At the DD-PBE0 on HSE06 geometries level, the complex formed by zirconium substituting for hafnium and an oxygen-site vacancy in monoclinic HfO$_2$ (space group P2$_1$/c) (charge +1, spin 1/2, on the O site with 3 Hf at a mean 2.08 Å, about C1 symmetry, nucleus: Zr with 6 O at 2.03 to 2.24 Å, part of the defect and with the most spin) (remark: the isotropic part is numerically unsure by about 3 MHz; the isotropic part lacks core polarization) shows a ⁹¹Zr isotropic hyperfine coupling constant of -85.0 MHz.

According to HSE06 ΔSCF on r²SCAN+rVV10 geometries, a C atom (in C4H10InO3; bonded to 2 H, O and C) of the adsorbed product of the step O-InEt2* + O3 → O-InEt(OOOEt)* (earlier: InEt3 binds at O-H and loses Et as C2H6) on hydroxylated α-cristobalite SiO$_2$(101) (single silanols, 4.9 OH/nm²) (at a coverage of 0.61/nm²) (remark: not checked against measurements; the product may have lower forms) has a core-level C 1s binding-energy shift (relative to C bonded to 3 H and C in gaseous InEt3) of 1.71 eV.